Relaxed structures from a DFT study of interstitial H at the (100) twin boundary in monoclinic HfO2

They can include metastable forms and reference structures, such as a clean host or a free molecule. Learned potentials proposed many of the starting structures, and made any amorphous part.

A periodic cell (HHf96O192, charge +1), relaxed in r2SCAN:
289
Lattice="10.3634 5.2949 0 0 10.5898 0 0 0 30.2967" pbc="T T T"
O 1.313 1.296 0.297
O 1.281 3.944 0.297
O 6.463 3.944 0.298
O 1.313 6.591 0.297
O 6.495 6.592 0.297
O 1.281 9.239 0.297
O 6.463 9.239 0.297
O 6.495 11.886 0.298
Hf 2.806 2.648 1.158
Hf 4.969 5.295 1.158
Hf 10.151 5.296 1.158
Hf 2.806 7.943 1.158
Hf 7.987 7.943 1.158
Hf 4.969 10.59 1.158
Hf 10.151 10.59 1.157
Hf 7.988 13.238 1.158
O 3.466 4.368 2.212
O 4.309 7.015 2.212
O 9.49 7.015 2.212
O 3.466 9.663 2.212
O 8.647 9.663 2.212
O 4.308 12.31 2.212
O 9.491 12.31 2.211
O 8.648 14.958 2.212
O 1.727 2.607 2.904
O 0.865 5.255 2.904
O 6.047 5.255 2.905
O 1.727 7.902 2.905
O 6.908 7.902 2.905
O 0.865 10.55 2.905
O 6.046 10.55 2.905
O 6.909 13.197 2.905
Hf 0.217 1.713 3.946
Hf 2.373 4.36 3.945
Hf 7.556 4.361 3.946
Hf 0.218 7.008 3.946
Hf 5.399 7.009 3.946
Hf 2.374 9.656 3.946
Hf 7.555 9.656 3.945
Hf 5.399 12.304 3.946
O 3.927 3 4.819
O 3.845 5.648 4.817
O 9.027 5.647 4.818
O 3.928 8.296 4.819
O 9.108 8.294 4.819
O 3.845 10.943 4.82
O 9.026 10.942 4.816
O 9.109 13.589 4.818
O 1.257 3.139 5.34
O 1.333 5.787 5.34
O 6.515 5.788 5.341
O 1.258 8.435 5.341
O 6.439 8.435 5.341
O 1.333 11.082 5.341
O 6.514 11.083 5.342
O 6.439 13.73 5.34
Hf 2.808 1.779 6.2
Hf 4.963 4.427 6.198
Hf 2.808 7.074 6.198
Hf 7.988 7.075 6.2
Hf 4.964 9.722 6.2
Hf 10.144 9.72 6.197
Hf 7.989 12.369 6.199
Hf 10.146 15.016 6.199
O 3.454 3.534 7.248
O 4.317 6.183 7.246
O 9.499 6.183 7.247
O 3.454 8.83 7.25
O 8.633 8.83 7.249
O 9.501 11.478 7.244
O 8.633 14.126 7.245
O 4.314 11.475 7.252
O 0.86 4.413 7.949
O 1.731 1.765 7.956
O 6.038 4.416 7.953
O 1.735 7.061 7.953
O 6.914 7.062 7.957
O 0.856 9.707 7.956
O 6.037 9.709 7.957
O 6.913 12.356 7.955
Hf 0.213 0.875 8.981
Hf 2.371 3.521 8.982
Hf 0.221 6.168 8.976
Hf 5.398 6.173 8.983
Hf 2.374 8.818 8.984
Hf 7.549 8.819 8.986
Hf 5.4 11.466 8.986
Hf 7.55 14.117 8.979
O 3.929 2.163 9.865
O 3.842 4.811 9.863
O 9.021 4.814 9.86
O 3.925 7.457 9.863
O 9.106 7.459 9.866
O 3.846 10.104 9.887
O 9.025 10.108 9.855
O 9.113 12.755 9.851
O 1.256 2.298 10.387
O 1.327 4.942 10.38
O 6.508 4.954 10.385
O 1.258 7.595 10.382
O 6.433 7.603 10.389
O 1.331 10.247 10.383
O 6.511 10.25 10.391
O 6.441 12.898 10.383
Hf 4.966 3.592 11.244
Hf 2.806 6.227 11.226
Hf 7.986 6.235 11.241
Hf 10.14 8.878 11.24
Hf 2.797 11.54 11.233
Hf 8.002 11.538 11.213
Hf 10.146 14.183 11.23
Hf 4.957 8.876 11.257
O 3.452 2.697 12.296
O 4.298 5.335 12.306
O 9.492 5.341 12.3
O 3.451 7.958 12.309
O 8.637 7.975 12.304
O 4.289 10.632 12.336
O 9.47 10.615 12.3
O 8.649 13.287 12.288
O 1.747 0.902 13.008
O 0.849 3.547 12.996
O 6.055 3.589 12.993
O 1.676 6.183 12.966
O 6.879 6.237 12.983
O 0.859 8.865 12.983
O 6.081 8.919 12.99
O 6.915 11.559 12.965
H 3.411 9.96 13.734
Hf 2.381 2.655 14.036
Hf 0.174 5.258 14.045
Hf 5.383 5.3 14.037
Hf 2.283 7.841 14.025
Hf 7.553 7.933 14.028
Hf 0.205 10.583 14.04
Hf 5.51 10.664 14.03
Hf 7.583 13.272 14.036
O 3.635 9.485 14.582
O 3.855 4.033 14.908
O 9.086 6.644 14.91
O 3.899 6.711 14.937
O 9.003 9.293 14.916
O 9.082 11.943 14.906
O 3.937 11.982 14.909
O 9.039 14.593 14.904
O 1.31 1.351 15.442
O 6.455 4.01 15.446
O 1.282 6.598 15.442
O 6.51 6.64 15.448
O 6.526 11.961 15.445
O 1.263 3.983 15.45
O 1.239 9.271 15.458
O 6.351 9.314 15.461
Hf 4.973 2.666 16.315
Hf 2.793 5.29 16.322
Hf 7.99 5.287 16.32
Hf 10.14 7.935 16.319
Hf 7.984 10.592 16.34
Hf 2.768 10.65 16.32
Hf 10.142 13.233 16.312
Hf 5.037 7.867 16.396
O 3.473 8.885 17.206
O 3.457 3.566 17.359
O 4.325 6.183 17.389
O 9.495 6.213 17.367
O 8.631 8.858 17.367
O 4.299 11.526 17.359
O 9.479 11.508 17.374
O 8.653 14.159 17.366
O 0.895 7.961 18.035
O 1.728 10.625 18.046
O 0.868 2.675 18.053
O 1.721 5.321 18.056
O 6.91 5.322 18.063
O 6.072 7.942 18.087
O 6.892 10.608 18.059
O 6.059 13.268 18.052
Hf 0.212 0.928 19.114
Hf 2.374 3.569 19.109
Hf 0.221 6.223 19.112
Hf 2.391 8.865 19.073
Hf 7.577 8.874 19.137
Hf 5.397 11.522 19.105
Hf 7.563 14.161 19.111
Hf 5.412 6.192 19.152
O 3.86 7.584 19.939
O 3.929 10.221 19.942
O 3.849 2.284 19.968
O 3.926 4.926 19.977
O 9.113 4.937 19.974
O 9.041 7.582 19.972
O 9.108 10.23 19.968
O 9.041 12.879 19.965
O 1.339 2.142 20.489
O 1.256 4.795 20.489
O 6.442 4.788 20.499
O 1.353 7.447 20.473
O 6.529 7.439 20.506
O 1.272 10.072 20.458
O 6.439 10.091 20.494
O 6.524 12.736 20.487
Hf 4.964 3.5 21.375
Hf 2.808 6.155 21.368
Hf 8.002 6.153 21.38
Hf 4.969 8.803 21.362
Hf 10.155 8.804 21.376
Hf 2.813 11.443 21.36
Hf 7.993 11.454 21.371
Hf 10.157 14.097 21.363
O 3.452 4.399 22.401
O 4.329 7.045 22.384
O 9.512 7.048 22.402
O 3.454 9.693 22.388
O 8.634 9.694 22.396
O 4.327 12.335 22.396
O 9.515 12.341 22.392
O 8.641 14.986 22.401
O 0.87 3.521 23.107
O 6.049 3.519 23.105
O 1.731 6.169 23.101
O 6.914 6.166 23.107
O 0.873 8.814 23.098
O 6.046 8.818 23.102
O 1.728 11.46 23.094
O 6.916 11.466 23.105
Hf 5.402 7.063 24.15
Hf 2.379 9.71 24.149
Hf 0.224 1.766 24.156
Hf 2.38 4.416 24.156
Hf 7.56 4.412 24.155
Hf 0.221 7.063 24.152
Hf 7.558 9.709 24.152
Hf 5.403 12.356 24.155
O 3.853 3.129 25.011
O 3.927 5.778 25.009
O 9.11 5.776 25.012
O 3.852 8.424 25.007
O 9.034 8.423 25.01
O 3.927 11.071 25.009
O 9.109 11.071 25.009
O 9.036 13.718 25.01
O 1.341 2.99 25.535
O 1.258 5.639 25.532
O 6.439 5.637 25.533
O 1.34 8.287 25.53
O 6.521 8.284 25.53
O 1.26 10.932 25.529
O 6.439 10.932 25.532
O 6.522 13.579 25.534
Hf 2.813 1.705 26.408
Hf 4.968 4.353 26.407
Hf 2.811 7.001 26.406
Hf 7.993 6.999 26.406
Hf 4.967 9.646 26.406
Hf 10.148 9.647 26.406
Hf 7.994 12.294 26.407
Hf 10.149 14.942 26.406
O 4.32 2.601 27.448
O 3.458 5.248 27.446
O 8.64 5.248 27.447
O 4.32 7.896 27.446
O 9.501 7.896 27.447
O 3.459 10.543 27.447
O 8.64 10.543 27.447
O 9.502 13.191 27.447
O 1.718 1.715 28.138
O 0.878 4.363 28.138
O 6.059 4.363 28.139
O 1.718 7.011 28.138
O 6.9 7.01 28.138
O 0.878 9.658 28.138
O 6.06 9.657 28.138
O 6.9 12.305 28.139
Hf 0.216 2.646 29.195
Hf 2.379 5.294 29.194
Hf 7.561 5.294 29.195
Hf 0.216 7.941 29.195
Hf 5.398 7.941 29.195
Hf 2.379 10.588 29.195
Hf 7.561 10.588 29.195
Hf 5.398 13.236 29.196
O 3.873 3.942 30.054
O 3.904 6.59 30.053
O 9.085 6.59 30.054
O 3.873 9.237 30.054
O 9.054 9.237 30.054
O 3.904 11.885 30.054
O 9.085 11.885 30.053
O 9.055 14.532 30.054

A periodic cell (HHf96O192, charge +1), relaxed in r2SCAN:
289
Lattice="10.3634 5.2949 0 0 10.5898 0 0 0 30.2967" pbc="T T T"
O 1.298 1.28 0.268
O 1.266 3.928 0.268
O 6.448 3.928 0.269
O 1.298 6.575 0.268
O 6.479 6.575 0.268
O 1.266 9.222 0.268
O 6.447 9.223 0.268
O 6.479 11.87 0.268
Hf 2.79 2.632 1.125
Hf 4.954 5.279 1.125
Hf 10.135 5.279 1.124
Hf 2.791 7.926 1.125
Hf 7.971 7.926 1.125
Hf 4.953 10.574 1.123
Hf 10.135 10.574 1.125
Hf 7.972 13.222 1.125
O 3.45 4.351 2.182
O 4.291 6.997 2.184
O 9.473 6.998 2.181
O 3.451 9.645 2.182
O 8.631 9.646 2.182
O 4.292 12.293 2.181
O 9.474 12.293 2.182
O 8.632 14.941 2.183
O 1.712 2.589 2.874
O 0.847 5.237 2.876
O 6.029 5.236 2.877
O 1.712 7.885 2.874
O 6.892 7.883 2.874
O 0.849 10.532 2.874
O 6.029 10.532 2.874
O 6.895 13.179 2.877
Hf 0.202 1.696 3.911
Hf 2.357 4.344 3.913
Hf 7.54 4.343 3.914
Hf 0.202 6.993 3.912
Hf 5.382 6.989 3.915
Hf 2.358 9.638 3.912
Hf 7.536 9.637 3.91
Hf 5.383 12.285 3.912
O 3.911 2.981 4.787
O 3.827 5.628 4.791
O 9.011 5.631 4.789
O 3.91 8.277 4.79
O 9.091 8.278 4.786
O 3.828 10.924 4.787
O 9.006 10.927 4.785
O 9.094 13.574 4.79
O 1.238 3.123 5.308
O 1.314 5.771 5.311
O 6.499 5.768 5.313
O 1.242 8.418 5.311
O 6.422 8.416 5.311
O 1.316 11.064 5.31
O 6.496 11.063 5.311
O 6.422 13.712 5.313
Hf 2.79 1.76 6.162
Hf 4.947 4.408 6.168
Hf 2.787 7.057 6.17
Hf 7.976 7.056 6.164
Hf 4.946 9.7 6.166
Hf 10.122 9.707 6.158
Hf 7.971 12.35 6.163
Hf 10.131 15 6.168
O 3.427 3.52 7.21
O 4.31 6.173 7.212
O 9.48 6.16 7.221
O 3.435 8.812 7.22
O 8.617 8.813 7.215
O 4.298 11.457 7.217
O 9.48 11.464 7.218
O 8.617 14.107 7.218
O 1.701 1.749 7.914
O 0.821 4.399 7.919
O 6.013 4.39 7.938
O 1.717 7.038 7.93
O 6.904 7.042 7.923
O 0.838 9.686 7.929
O 6.022 9.684 7.927
O 6.901 12.331 7.924
Hf 2.318 3.502 8.928
Hf 5.388 6.171 8.94
Hf 5.384 11.433 8.945
Hf 7.544 14.086 8.947
Hf 0.198 0.852 8.958
Hf 0.192 6.155 8.959
Hf 2.356 8.797 8.957
Hf 7.546 8.799 8.957
O 3.894 2.156 9.807
O 3.799 4.806 9.79
O 9 4.791 9.838
O 3.916 7.443 9.836
O 9.096 7.439 9.834
O 3.828 10.091 9.839
O 9.008 10.086 9.84
O 9.085 12.733 9.852
O 6.4 12.87 10.346
O 1.244 2.28 10.356
O 1.309 4.929 10.353
O 6.481 4.917 10.365
O 1.238 7.578 10.358
O 6.431 7.571 10.356
O 1.315 10.221 10.36
O 6.5 10.223 10.359
Hf 4.9 3.591 11.059
Hf 2.784 6.224 11.219
Hf 7.976 6.208 11.218
Hf 4.954 8.858 11.22
Hf 10.13 8.861 11.214
Hf 2.8 11.502 11.219
Hf 7.961 11.507 11.228
Hf 10.129 14.162 11.22
O 4.316 5.305 12.243
O 3.494 2.662 12.274
O 9.501 5.326 12.265
O 3.441 7.965 12.272
O 8.62 7.953 12.272
O 4.314 10.605 12.276
O 9.482 10.621 12.275
O 8.567 13.303 12.274
O 0.871 3.551 12.949
O 1.717 0.905 12.957
O 5.89 3.395 12.991
O 6.9 6.119 12.972
O 1.712 6.197 12.963
O 0.849 8.836 12.963
O 6.041 8.811 12.967
O 6.901 11.483 12.984
H 5.135 2.846 13.28
Hf 2.358 2.617 14.016
Hf 0.214 5.256 14.011
Hf 5.34 5.334 14.037
Hf 2.362 7.923 14.015
Hf 7.563 7.904 14.021
Hf 5.396 10.534 14.025
Hf 0.208 10.564 14.012
Hf 7.64 13.168 14.077
O 3.876 3.976 14.863
O 3.896 6.627 14.87
O 9.075 6.61 14.877
O 3.866 9.268 14.885
O 9.047 9.259 14.878
O 3.922 11.931 14.856
O 9.088 11.912 14.883
O 9.071 14.554 14.886
O 6.467 3.972 15.349
O 1.312 1.325 15.41
O 1.279 3.964 15.409
O 1.307 6.616 15.416
O 6.476 6.623 15.415
O 1.284 9.267 15.415
O 6.463 9.257 15.42
O 6.502 11.908 15.434
Hf 4.971 2.619 16.298
Hf 2.789 5.264 16.296
Hf 7.978 5.261 16.283
Hf 4.964 7.925 16.301
Hf 10.144 7.908 16.291
Hf 7.983 10.548 16.305
Hf 2.8 10.564 16.288
Hf 10.17 13.213 16.309
O 3.456 3.546 17.326
O 4.302 6.197 17.325
O 9.485 6.188 17.329
O 3.458 8.849 17.339
O 8.64 8.835 17.34
O 4.308 11.494 17.326
O 9.495 11.487 17.333
O 8.632 14.13 17.324
O 0.864 2.659 18.02
O 1.716 5.308 18.023
O 6.89 5.303 18.009
O 0.867 7.959 18.034
O 6.045 7.957 18.027
O 1.717 10.605 18.021
O 6.898 10.599 18.029
O 6.048 13.251 18.022
Hf 0.21 0.909 19.079
Hf 2.368 3.555 19.081
Hf 0.209 6.202 19.089
Hf 5.391 6.203 19.078
Hf 7.551 8.849 19.089
Hf 2.374 8.858 19.088
Hf 5.392 11.499 19.084
Hf 7.554 14.148 19.08
O 3.844 2.273 19.934
O 3.916 4.92 19.934
O 9.098 4.918 19.933
O 3.845 7.567 19.937
O 9.025 7.565 19.938
O 3.918 10.217 19.937
O 9.098 10.213 19.939
O 9.026 12.861 19.935
O 1.331 2.134 20.457
O 1.248 4.779 20.457
O 6.43 4.781 20.453
O 1.332 7.428 20.462
O 6.512 7.426 20.459
O 1.247 10.077 20.458
O 6.428 10.075 20.462
O 6.513 12.723 20.456
Hf 4.957 3.495 21.335
Hf 2.803 6.141 21.337
Hf 7.984 6.14 21.337
Hf 4.957 8.788 21.339
Hf 10.139 8.787 21.338
Hf 2.801 11.438 21.338
Hf 7.983 11.436 21.338
Hf 10.139 14.083 21.336
O 3.442 4.385 22.366
O 4.316 7.032 22.368
O 9.498 7.032 22.368
O 3.441 9.68 22.366
O 8.623 9.679 22.368
O 4.316 12.329 22.365
O 9.498 12.328 22.367
O 8.623 14.974 22.366
O 0.855 3.507 23.074
O 6.037 3.508 23.072
O 1.72 6.155 23.073
O 6.901 6.155 23.073
O 0.854 8.803 23.074
O 6.037 8.802 23.075
O 1.721 11.451 23.074
O 6.902 11.45 23.074
Hf 0.209 1.753 24.122
Hf 2.365 4.401 24.12
Hf 7.546 4.401 24.12
Hf 0.209 7.048 24.121
Hf 5.391 7.048 24.122
Hf 2.365 9.696 24.12
Hf 7.546 9.696 24.121
Hf 5.39 12.344 24.12
O 3.839 3.115 24.98
O 3.915 5.763 24.982
O 9.097 5.762 24.981
O 3.839 8.41 24.981
O 9.021 8.41 24.981
O 3.915 11.058 24.981
O 9.097 11.058 24.981
O 9.02 13.704 24.98
O 1.326 2.977 25.504
O 1.245 5.623 25.503
O 6.427 5.623 25.503
O 1.326 8.271 25.503
O 6.508 8.271 25.504
O 1.245 10.918 25.503
O 6.427 10.919 25.503
O 6.508 13.566 25.503
Hf 2.798 1.69 26.374
Hf 4.953 4.338 26.374
Hf 2.798 6.985 26.374
Hf 7.98 6.985 26.375
Hf 4.954 9.633 26.373
Hf 10.136 9.633 26.374
Hf 7.979 12.28 26.374
Hf 10.135 14.928 26.374
O 4.305 2.587 27.417
O 3.445 5.234 27.418
O 8.627 5.233 27.418
O 4.305 7.881 27.417
O 9.487 7.881 27.417
O 3.445 10.529 27.417
O 8.627 10.529 27.417
O 9.486 13.176 27.417
O 1.705 1.701 28.109
O 0.862 4.348 28.109
O 6.044 4.348 28.109
O 1.705 6.996 28.109
O 6.886 6.996 28.109
O 0.862 9.643 28.109
O 6.044 9.643 28.109
O 6.886 12.291 28.109
Hf 0.201 2.63 29.162
Hf 2.365 5.278 29.162
Hf 7.546 5.278 29.162
Hf 0.201 7.925 29.163
Hf 5.383 7.925 29.162
Hf 2.364 10.573 29.161
Hf 7.546 10.573 29.162
Hf 5.383 13.22 29.162
O 3.857 3.927 30.024
O 3.889 6.575 30.025
O 9.07 6.574 30.024
O 3.857 9.222 30.024
O 9.039 9.222 30.024
O 3.889 11.87 30.023
O 9.07 11.869 30.024
O 9.039 14.516 30.024

A periodic cell (HHf96O192, charge +1), relaxed in r2SCAN:
289
Lattice="10.3634 5.2949 0 0 10.5898 0 0 0 30.2967" pbc="T T T"
O 1.493 1.417 0.235
O 1.461 4.064 0.235
O 6.643 4.064 0.235
O 1.494 6.711 0.236
O 6.675 6.712 0.235
O 1.462 9.359 0.236
O 6.643 9.359 0.235
O 6.675 12.006 0.235
Hf 2.986 2.768 1.096
Hf 5.15 5.415 1.095
Hf 10.332 5.416 1.095
Hf 2.986 8.063 1.096
Hf 8.168 8.063 1.096
Hf 5.15 10.711 1.095
Hf 10.331 10.71 1.095
Hf 8.168 13.358 1.095
O 3.646 4.488 2.149
O 4.49 7.136 2.149
O 9.671 7.136 2.15
O 3.646 9.783 2.15
O 8.828 9.783 2.15
O 4.489 12.43 2.15
O 9.671 12.43 2.15
O 8.828 15.078 2.15
O 1.907 2.727 2.843
O 1.045 5.375 2.843
O 6.227 5.374 2.842
O 1.908 8.022 2.843
O 7.09 8.022 2.843
O 1.046 10.67 2.843
O 6.227 10.67 2.843
O 7.089 13.317 2.842
Hf 0.398 1.834 3.883
Hf 2.554 4.481 3.883
Hf 7.735 4.481 3.883
Hf 0.398 7.129 3.883
Hf 5.58 7.128 3.883
Hf 2.555 9.776 3.883
Hf 7.736 9.776 3.883
Hf 5.58 12.423 3.884
O 4.107 3.12 4.756
O 4.025 5.768 4.754
O 9.207 5.768 4.755
O 4.108 8.415 4.755
O 9.29 8.416 4.757
O 4.026 11.063 4.756
O 9.207 11.063 4.757
O 9.289 13.71 4.757
O 1.438 3.261 5.279
O 1.513 5.908 5.279
O 6.696 5.907 5.278
O 1.437 8.556 5.278
O 6.62 8.555 5.278
O 1.513 11.203 5.279
O 6.695 11.202 5.279
O 6.619 13.849 5.278
Hf 2.987 1.901 6.138
Hf 5.143 4.545 6.135
Hf 2.988 7.195 6.136
Hf 8.17 7.195 6.135
Hf 5.145 9.841 6.136
Hf 10.326 9.843 6.138
Hf 8.17 12.489 6.137
Hf 10.325 15.137 6.136
O 3.632 3.656 7.187
O 4.5 6.303 7.181
O 9.68 6.303 7.184
O 3.632 8.951 7.183
O 8.817 8.95 7.188
O 4.498 11.598 7.184
O 9.676 11.595 7.19
O 8.817 14.244 7.186
O 1.912 1.888 7.895
O 1.036 4.535 7.895
O 6.222 4.533 7.887
O 1.912 7.181 7.892
O 7.097 7.182 7.892
O 1.037 9.832 7.891
O 6.218 9.827 7.894
O 7.093 12.476 7.894
Hf 0.397 0.999 8.921
Hf 2.548 3.645 8.924
Hf 0.399 6.291 8.924
Hf 5.583 6.288 8.914
Hf 2.549 8.943 8.917
Hf 7.736 8.938 8.922
Hf 5.575 11.585 8.919
Hf 7.734 14.231 8.919
O 4.104 2.284 9.804
O 4.024 4.933 9.793
O 9.205 4.931 9.801
O 4.112 7.581 9.789
O 9.287 7.577 9.801
O 4.02 10.229 9.798
O 9.209 10.224 9.826
O 9.291 12.873 9.803
O 1.431 2.428 10.328
O 1.509 5.075 10.329
O 6.689 5.062 10.318
O 1.44 7.723 10.32
O 6.62 7.715 10.32
O 1.507 10.369 10.322
O 6.693 10.367 10.321
O 6.619 13.008 10.325
Hf 5.138 3.703 11.178
Hf 8.168 6.347 11.164
Hf 3.002 6.363 11.151
Hf 5.145 9.008 11.168
Hf 10.319 8.996 11.195
Hf 2.984 11.65 11.179
Hf 8.159 11.66 11.171
Hf 10.328 14.302 11.182
O 3.636 2.8 12.242
O 4.468 5.44 12.238
O 9.66 5.455 12.244
O 3.648 8.112 12.226
O 8.813 8.078 12.248
O 4.491 10.755 12.238
O 8.815 13.407 12.234
O 9.649 10.75 12.277
O 1.877 1.063 12.921
O 1.08 3.745 12.929
O 6.212 3.667 12.933
O 7.038 6.303 12.904
O 1.913 6.385 12.902
O 1.054 9.004 12.931
O 6.222 8.985 12.92
O 7.107 11.613 12.945
H 8.783 10.069 13.666
Hf 2.552 2.758 13.966
Hf 5.536 5.378 13.983
Hf 0.509 5.49 13.97
Hf 7.645 7.96 13.963
Hf 2.583 8.097 13.974
Hf 0.382 10.715 13.975
Hf 5.567 10.703 13.978
Hf 7.743 13.364 13.973
O 9.001 9.601 14.521
O 4.08 6.768 14.844
O 4.039 9.418 14.842
O 4.085 12.059 14.848
O 9.299 12.101 14.847
O 9.218 14.742 14.846
O 4.003 4.118 14.855
O 9.261 6.83 14.875
O 1.509 1.465 15.386
O 1.352 4.139 15.4
O 6.625 4.103 15.388
O 6.644 6.718 15.38
O 1.525 6.786 15.383
O 1.454 9.425 15.384
O 6.602 9.391 15.395
O 6.672 12.06 15.38
Hf 0.035 2.692 16.332
Hf 5.139 2.76 16.257
Hf 2.984 5.417 16.278
Hf 8.156 5.409 16.259
Hf 5.14 8.058 16.251
Hf 2.988 10.702 16.258
Hf 8.13 10.769 16.257
Hf 10.335 13.376 16.253
O 8.835 9.004 17.145
O 3.63 3.683 17.305
O 4.479 6.333 17.311
O 9.688 6.303 17.327
O 3.651 8.983 17.303
O 4.494 11.628 17.305
O 9.662 11.645 17.297
O 8.819 14.276 17.297
O 1.07 2.767 18.024
O 1.891 5.434 17.997
O 7.084 5.441 17.994
O 1.057 8.093 17.991
O 6.256 8.082 17.973
O 1.909 10.737 18.001
O 7.091 10.746 17.983
O 6.23 13.385 17.991
Hf 0.396 6.348 19.042
Hf 2.561 8.986 19.049
Hf 7.753 8.986 19.011
Hf 7.736 14.279 19.047
Hf 0.411 1.018 19.089
Hf 2.575 3.699 19.074
Hf 5.584 6.343 19.05
Hf 5.575 11.638 19.052
O 4.039 2.408 19.91
O 9.288 5.047 19.914
O 4.107 5.055 19.905
O 4.04 7.704 19.902
O 9.222 7.705 19.877
O 9.291 10.341 19.88
O 4.112 10.352 19.912
O 9.211 12.994 19.906
O 1.528 2.264 20.443
O 1.438 4.916 20.432
O 6.619 4.915 20.427
O 1.522 7.561 20.425
O 6.715 7.568 20.411
O 1.44 10.203 20.437
O 6.634 10.193 20.396
O 6.701 12.852 20.427
Hf 5.153 3.63 21.314
Hf 2.992 6.279 21.308
Hf 8.171 6.275 21.305
Hf 5.155 8.922 21.301
Hf 10.331 8.923 21.3
Hf 3.001 11.568 21.317
Hf 8.175 11.564 21.298
Hf 10.326 14.21 21.313
O 3.633 4.519 22.334
O 8.814 4.519 22.339
O 4.514 7.166 22.329
O 9.692 7.165 22.323
O 3.639 9.811 22.339
O 8.816 9.813 22.326
O 4.511 12.463 22.34
O 9.689 12.455 22.334
O 1.913 0.992 23.045
O 1.044 3.643 23.04
O 6.231 3.642 23.045
O 1.915 6.292 23.043
O 7.094 6.29 23.039
O 1.048 8.934 23.043
O 6.235 8.934 23.035
O 7.09 11.58 23.032
Hf 0.401 1.888 24.087
Hf 2.557 4.534 24.09
Hf 7.742 4.536 24.093
Hf 0.402 7.181 24.093
Hf 5.583 7.183 24.09
Hf 2.558 9.828 24.092
Hf 7.741 9.83 24.087
Hf 5.587 12.476 24.094
O 4.033 3.248 24.948
O 4.108 5.896 24.947
O 9.29 5.898 24.947
O 4.034 8.543 24.948
O 9.214 8.544 24.945
O 4.109 11.191 24.95
O 9.289 11.191 24.947
O 9.216 13.839 24.949
O 1.519 3.109 25.468
O 1.438 5.757 25.47
O 6.62 5.759 25.47
O 1.521 8.405 25.472
O 6.702 8.407 25.468
O 1.438 11.052 25.471
O 6.622 11.052 25.467
O 6.703 13.7 25.473
Hf 2.992 1.824 26.344
Hf 5.147 4.472 26.344
Hf 2.993 7.119 26.345
Hf 8.173 7.121 26.344
Hf 5.148 9.767 26.344
Hf 10.329 9.767 26.343
Hf 8.175 12.415 26.346
Hf 10.33 15.063 26.345
O 4.5 2.721 27.385
O 3.639 5.368 27.385
O 8.82 5.369 27.384
O 4.5 8.016 27.385
O 9.681 8.016 27.384
O 3.639 10.663 27.385
O 8.821 10.663 27.385
O 9.682 13.311 27.386
O 1.898 1.835 28.076
O 1.058 4.482 28.075
O 6.24 4.483 28.076
O 1.899 7.13 28.076
O 7.08 7.131 28.076
O 1.058 9.778 28.077
O 6.241 9.778 28.076
O 7.08 12.425 28.076
Hf 0.396 2.766 29.132
Hf 2.559 5.413 29.133
Hf 7.741 5.414 29.132
Hf 0.397 8.061 29.134
Hf 5.578 8.061 29.133
Hf 2.56 10.709 29.133
Hf 7.742 10.709 29.133
Hf 5.578 13.356 29.132
O 4.053 4.062 29.991
O 4.084 6.71 29.991
O 9.266 6.71 29.991
O 4.053 9.358 29.992
O 9.235 9.357 29.991
O 4.084 12.005 29.992
O 9.266 12.005 29.992
O 9.235 14.652 29.991
